Computed values

When RbRhS2 [R3m] is calculated with HSEsol+SOC, the conduction-band effective mass is 0.40 mₑ.
We ran DFT (PBEsol) on HfAl2F8 [C2/m, no. 12] ((010) in-plane biaxial strain of +2%) (remark: doubtful) and found that its conduction-band effective mass is 8.05 mₑ.
When SrHgGeSe4 [Ama2, no. 40] is calculated with DFT (PBEsol), the conduction-band effective mass is 0.45 mₑ.
We ran r2SCAN+rVV10 on C5H12S4 [I-4, no. 82] and found that its conduction-band effective mass is 1.75 mₑ.